DFT results

Task: estimate the SevenNet-0 (machine-learned potential) result for ordered NaTa0.5Nb0.5O3 in R3.
Answer: elastic constant C44 40.34 GPa, highest zone-centre vibration of the computed cell 899.3 cm⁻¹, Poisson's ratio (Hill average) 0.300, longitudinal speed of sound in a polycrystal 5.675 km/s, transverse speed of sound in a polycrystal 3.035 km/s and elastic Debye temperature 436.1 K

Q: What does LDA give for a neutral vacancy on the Mo sublattice in Al2Cr2MoNbC2 in P3m1 (32 atoms per supercell, pure elements as reference)?
A: The formation energy is 2.32 eV.

Task: estimate the PBE+D3(BJ) result for the (11-20) face of ordered AlP0.75As0.25 in R3m (film 3.9 angstroms in thickness).
Answer: ionization potential 5.93 eV

In the lab, CaF2 (Fm-3m) shows a = 5.45 Å and a density of 3.2 g/cm³ (fluorite, specific gravity).
Q: What does GGA-PBE give for cubic CaF2?
A: The lattice constant a is 5.514 Å, the density is 3.093 g/cm³, the mean distance to the nearest neighbour is 2.388 Å and the mean distance from Ca to its 8 nearest neighbours is 2.388 Å.

Task: estimate the SevenNet-l3i5 (machine-learned potential) result for Al replacing Zn in kesterite-type ZnCu2SiSe4 (1 in every 4 substituted).
Answer: substitution energy -0.15 eV

Task: estimate the GGA-PBEsol result for a neutral vacancy on the H sublattice in KH2N in P21/m (supercell of 32 atoms) (remark: doubtful).
Answer: calculated widest gap near the Fermi level 1.504 eV

When TiNiO3 (R-3) is measured, the ordered moment is 2.25 μB (ilmenite, for Ni).
Task: estimate the optB88-vdW+U result for ilmenite TiNiO3 (remark: not the ground state).
Answer: largest spin moment on one atom 1.754 μB

Task: estimate the GGA-PBE result for the (001) surface of LuTaO4 in P2/c (7.9 Å film).
Answer: ionization potential 6.31 eV

Q: What does r²SCAN give for the (100) surface of Ga2Al3P3As2 in Imm2 (7.9 Å film)?
A: The calculated smallest direct gap is 1.637 eV.

Q: What does GGA-PBE give for the (100) surface of Sc2Ni2In in P4/mbm (3.5 Å film) (remark: doubtful)?
A: The density of states within about 0.2 eV of the Fermi level is 0.780 states/eV per atom.

Task: estimate the GGA-PBEsol result for the (010) surface of MgSn2O3 in P21/m (8.0 Å film) (remark: doubtful: it includes the strain energy of another functional's geometry).
Answer: surface energy 0.58 J/m2

Task: estimate the PW91 result for the (001) surface of CsI3 in Pnma (5.2 Å film).
Answer: ionization potential 6.10 eV

Task: estimate the GGA-PBEsol result for Ta2CN in Imm2.
Answer: density of states within about 0.2 eV of the Fermi level 0.511 states/eV per atom

Q: What does r²SCAN give for F replacing O in rhombohedral TiBaO3 in R3m (1 in every 21 substituted)?
A: The substitution energy is -0.64 eV.

Q: What does r²SCAN give for the (001) surface of Fe4Co in C2/c (6.6 Å film) (remark: doubtful: it includes the strain energy of another functional's geometry)?
A: The surface energy is 3.94 J/m2.

Task: estimate the PBE+D3(BJ) result for CdBiO2Cl in P21/m.
Answer: bulk modulus 46 GPa

Q: What does GGA-PBE give for the (001) face of Co4Ir in C2/m (film 16.1 angstroms in thickness)?
A: The density of states within about 0.2 eV of the Fermi level is 1.372 states/eV per atom, the spin polarisation near the Fermi level is -44.73 % and the largest spin moment on one atom is 1.859 μB.

When NbN (phase not stated) is measured, the work function is 3.92 eV.
Task: estimate the rev-vdW-DF2 result for the (11-20) surface of WC-type NbN in P-6m2 (8.8 Å film).
Answer: work function 4.35 eV

Task: estimate the GGA-PBEsol result for ordered Ga0.2Al0.8As0.6Sb0.4 in R3m.
Answer: formation energy -0.24 eV/atom

Task: estimate the LAK result for S replacing Br (4-fold site) in AgCsBr2 in P21/m (1 in every 16 substituted).
Answer: net spin moment of the cell 1 μB and largest spin moment on one atom 0.205 μB

Measurements on TiC (Fm-3m) find a mean surface energy of 1.19 J/m² (polycrystal).
Q: What does GGA-PBE give for the (110) face of zinc blende TiC (film 6.7 angstroms in thickness) (remark: doubtful: it includes the strain energy of another functional's geometry)?
A: The surface energy is 1.93 J/m2.

Task: estimate the PET-MAD-S 1.6 (machine-learned potential) result for Cd8SeS3Te4 in P3m1.
Answer: elastic constant C44 9.24 GPa, highest zone-centre vibration of the computed cell 255.3 cm⁻¹, energy of mixing from Cd2STe and Cd2SeTe in the P3m1 structure 0.169 meV/atom, Poisson's ratio (Hill average) 0.374, longitudinal speed of sound in a polycrystal 3.377 km/s and transverse speed of sound in a polycrystal 1.514 km/s

Task: estimate the GGA-PBE result for the (110) face of tetragonal SiS2 in I-42d (film 6.0 angstroms in thickness).
Answer: calculated smallest direct gap 2.296 eV

Experiment gives bulk Cu3SbSe4 (I-42m) a band gap of 0.31 eV (298 K).
Q: What does GGA-PBEsol give for the (100) face of permingeatite (Cu3SbSe4) (film 8.4 angstroms in thickness)?
A: The calculated band gap is 0.00 eV.